When L11 NiCu in R-3m is calculated with DFT-PBEsol, the cell volume per atom is 10.7 A^3/atom.
When ordered MoSe0.5Te1.5 in P3m1 (external pressure of 1 GPa) is calculated with rev-vdW-DF2, the cell volume per atom is 23.5 A^3/atom.